DFT results

Yb-doped tetragonal (P42/nmc) HfO2 with Yb on 6.25% of cation sites and compensating vacancies on 1.56% of O sites (fully relaxed Hf30Yb2O63 supercell, one special quasi-random structure) was studied in r²SCAN+rVV10, where its effective number of nearest neighbors of Yb equals 7.6, its mean bond length around Yb equals 2.290 Å, its effective number of nearest neighbors of Hf equals 6.7, its mean bond length around Hf equals 2.142 Å, its effective number of nearest neighbors of O equals 3.4 and its mean bond length around O equals 2.149 Å.
self-trapped holes (a peroxide at charge +2) in amorphous In-Zn oxide (In:Zn = 1:3) (on atoms within a few Å of an O site at the top of the valence band, originally bonded to Zn at 1.98 Å, Zn at 1.98 Å, In at 2.07 Å, Zn at 2.14 Å) was studied in DD-PBE0 (remark: a learned potential made the glass; not checked against measurements, and a related check on crystals missed; a single hole may be bound too weakly; one site in one model), where its effective U of the defect equals -0.84 eV.
a single GeSe sheet adopting the SnS crystal structure (at -1% biaxial strain, uniform polarization reversal at fixed lattice, at the transition state) was studied in r²SCAN+rVV10 (remark: not checked against measurements), where its minimum Ge–Se distance for 5-fold coordinated Ge equals 2.47 Å and its max d(Ge-Se) for CN(Ge) = 5 equals 3.33 Å.
The intrinsic stacking fault on (111) in InSb [F-43m] (under 3% compressive strain along the plane's normal, counting the work against that constant stress) was studied in HSE06 on r²SCAN geometries (remark: the cell has little or no gap), where its fault-induced potential step ΔV (electron potential energy), crossing towards the cation face equals 0.004 eV.
CH3OH* dissociation to CH2OH* + H* on CH2CHCH2/Mo(110) with 2.7 CH2CHCH2 species/nm² (surface cell area 1.12 nm²) was studied in rev-vdW-DF2 (remark: this method missed its lab check on clean surfaces' barriers), where its activation energy (E_a) relative to the adsorbed reactant state equals 0.82 eV, its reverse activation energy relative to the separately adsorbed products equals 1.20 eV and its ΔΔE_TS (covered − clean, each vs. gas phase) equals 0.32 eV.
an isolated pair of neutral Be and Ag atoms (lowest electronic state found, spin-unrestricted) was studied in scalar-relativistic r²SCAN, where its N↑ − N↓ at 1.5 Å separation equals 1, its N↑ − N↓ at 1.6 Å separation equals 1, its N↑ − N↓ at 1.8 Å separation equals 1 and its N↑ − N↓ at 2 Å separation equals 1.
Within hybrid DFT (HSE06), H interstitial in low-density amorphous InGaZnO4 (4.75 g/cm³) (local coordination 1 In, mean of 7 sites) (remark: a learned potential made the glass; not checked against measurements; in r2SCAN it would probably ionise first at some sites) is found to have a minimum single-hop migration barrier of H among metal sites, q = -1 of 0.75 eV.
Within ωB97X-D3(BJ), gaseous GeCl2(NH2)⁺ (singlet, cation of: amidodichlorogermanium) is found to have a distance between the central Ge atom and a coordinating Cl atom of 2.045 Å, a distance between the germanium and nitrogen atoms of 1.729 Å, an angle subtended at Ge by two Cl atoms of 120 degrees and a Cl-Ge-N bond angle of 120 degrees.
Within DFT-PBEsol, the band of the Si-O stretch of O bonded to Hf and Si (mixed with the Hf-O stretch of O bonded to Hf and Si; one mode per cell) at the reacting site before the step O-HfCl3* + H2O → O-HfCl2(OH)* + HCl (earlier: HfCl4 binds at O-H and loses Cl as HCl) on α-cristobalite SiO2(101) slab bearing 4.9 single silanols (≡Si-OH) per square nanometer of surface (cell area 1.6 nm²) (remark: not checked against measurements; rough, from few k-points) is found to have a total in-plane IR intensity per cell (both components added) of 300 km/mol.
Mo(cyclo[CCHCHCHCHCH]) adsorbed on Si-terminated tetragonal MoSi2(112) precovered with 9.7 Si per nm² (surface cell area 1.24 nm²) was studied in r²SCAN+rVV10//rev-vdW-DF2 (remark: the same calculation in rev-vdW-DF2 missed its lab check on clean surfaces; the surface itself rearranges; the layer rearranges into a lower form than its reference; it binds differently on the clean surface), where its ΔΔE_ads vs. clean surface (positive = weaker binding) equals 0.85 eV.
The reaction Si-N + H2O → Si-OH + H-N of one molecule with one Si-N bond in hydrogenated amorphous silicon nitride (SiN:H) with 20% H (modelled as Si44N62H26) (at one 1.76 Å bond picked as typical, with the attacked Si bonded to 4 N, and the leaving N to 3 Si at angles of 120° and 122° to the bond) was studied in PBE0-D3(BJ) on r²SCAN+rVV10 geometries (remark: the glass is a bond-switching model), where its calculated supercell bandgap at the Γ point prior to insertion of the molecule equals 6.19 eV and its calculated Γ-point band gap of the supercell in the pre-reaction complex equals 6.17 eV.
Within hybrid DFT (HSE06), Mo on the C site in 4H-SiC (4H, C(h) site, q = +2, Mo off-site in an interstitial-vacancy-like geometry) (remark: from a small supercell, whose images affect the defect strongly) is found to have a Mo···C contact distance for the 3rd to 4th closest of the C atoms adjacent to Mo or to its site before relaxation of 2.38 Å, a radial force constant for the 3rd to 4th shortest Mo–C contacts (counting C atoms neighbouring Mo or its unrelaxed site) of 4.7 eV/Å², a length of the 4th to 5th shortest Mo···Si contacts among Si atoms neighboring Mo or its site before relaxation of 2.43 Å, a stretching constant k(Mo–Si) for the 4th–5th nearest Si among atoms neighboring Mo or its starting site of 8.5 eV/Å², a Mo–Si distance (6th nearest Si among the neighbors of Mo and of its original site) of 3.33 Å and a stretching constant k(Mo–Si) for the 6th nearest Si among atoms neighboring Mo or its starting site of -2.8 eV/Å².
Within CCSD(T)//PBE0-D3(BJ), the gas-phase reaction InMe2(StBu) → InMe2 + StBu (remark: not checked against measurements) is found to have a bond strength as the dissociation enthalpy at T = 298 K of 313.8 kJ/mol.
Within r²SCAN+rVV10, the etch step (*Si)3Si• + CH3Cl(g) → (*Si)3SiCl + CH3(g) (the dangling bond taking Cl from CH3Cl) on Si(111), with one F on each top Si atom (1.15 nm² cell) is found to have a ΔZPE of activation from the adsorbed state of -0.06 eV, a ΔZPE‡ (separated reactants → TS) of -0.04 eV, a zero-point correction to the adsorption energy before reaction of 0.03 eV and a zero-point contribution to the reaction energy with reactants and products both at infinite separation of -0.17 eV.
Within r²SCAN+rVV10, the reaction [C4H9S]* + TaCl5 → Cl* + [C4H9S]TaCl4 at a full inhibitor layer of butanethiol (bound by BuSH → C4H9S* + ½ H2; 6.1 per nm²) on clean Cu(111) (1.48 nm² supercell) (remark: not checked against measurements; the top may be a constrained point on the way into the layer) is found to have a transition-state energy referenced to the reactants at infinite separation of 3.91 eV.
Within r²SCAN+rVV10, SiMe3(NHSiMe3) adsorbed on bare NiSi(010), in the setting Pnma, whose b is the shortest axis (molecular adsorption, coverage 0.44 nm⁻²) (remark: not checked against measurements; the thin slab distorts; the surface is metastable, as it has a lower form; at best metastable, as a reacted form is lower in r2SCAN+rVV10) is found to have a binding energy to the surface (negative if bound) of -0.94 eV.